Q: What does r2SCAN meta-GGA give for Cu at the [1-210](10-12) STGB in hcp Ru (tilt axis [1-210], boundary plane (10-12)) (solute at its minimum-energy site, area per solute 0.69 nm²)?
A: The nearest Ru neighbor distance of the Cu solute is 2.53 Å, the QTAIM charge of the Cu solute is 0.03 e and the V<sub>Voronoi</sub> of the Cu solute is 12.8 Å³.